[LDA] tetragonal HgPbS2 [P-4m2, No. 115] (remark: doubtful: the cell and its end members may not have kept one structure): alloy formation enthalpy from the F-43m parent compounds HgS and PbS = 25.95 meV atom⁻¹